Calculated properties

| Formula | Symmetry | System | Functional | Remark | Result |
|---|---|---|---|---|---|
| Ag2CdSiTe3Se | Cm | - | r²SCAN with spin–orbit coupling | The undoped crystal's own electrons and holes change the coefficient by 10 μV/K or more up to 10¹⁸ per cm³ at 600 K and up to 10¹⁹ at 900 K, and the second set's often at heavier doping and lower temperature too. Those values hang on the gap, and on giving electrons and holes the same relaxation time. r2SCAN usually makes a gap too narrow. HSE06 gives these bands a gap of 1.01 eV | Seebeck coefficient S (undoped, DOS scattering, 300 K) -969 uV/K; Seebeck coefficient S (undoped, DOS scattering, 600 K) -498 uV/K; Seebeck coefficient S (undoped, DOS scattering, 900 K) -323 uV/K |
| Nb<sub>3</sub>Sb<sub>2</sub>Te<sub>5</sub> | I-43m | negative charge carriers (e⁻) | HSE06 with spin–orbit coupling | - | thermoelectric power (TEP) at 900 K with doping of 1e+18 per cubic centimetre -583 uV/K; thermoelectric power (TEP) at 900 K with doping of 1e+19 per cubic centimetre -497 uV/K; thermoelectric power (TEP) at 900 K with doping of 1e+20 per cubic centimetre -303 uV/K; thermoelectric power (TEP) at 900 K with doping of 1e+21 per cubic centimetre -117 uV/K |